{"compound": "amorphous HfO2 with 6.7 OH per nm²", "system": "reaction [C2H5O]* + Hf(NEtMe)4 → NEtMe* + [C2H5O]Hf(NEtMe)3 (Hf(NEtMe)4 = tetrakis(ethylmethylamido)hafnium) at a full inhibitor layer of ethanol (bound by EtOH + OH* → C2H5O* + H2O; 5.9 per nm²), less one molecule per cell,, 1.19 nm² cell", "method": "rev-vdW-DF2//r2SCAN+rVV10", "remark": "not checked against measurements; crowded by its periodic images; from a constrained structure, not a true saddle; one patch of a glass that a learned potential made", "reaction barrier from the adsorbed state [eV]": 2.16}
{"compound": "bare TiN(100)", "system": "reaction GaCl3 → GaCl2* + Cl* at a full inhibitor layer of aniline (bound by aniline → C6H6N* + ½ H2; 4.5 per nm²), less one molecule per cell,, 1.78 nm² cell, gas at 10 Pa", "method": "transition-state theory on rev-vdW-DF2//r2SCAN+rVV10", "remark": "not checked against measurements; from a constrained structure, not a true saddle; no saddle was found; with estimated vibrations", "lg of the reactive collision probability at the surface at 250 °C": 0.0}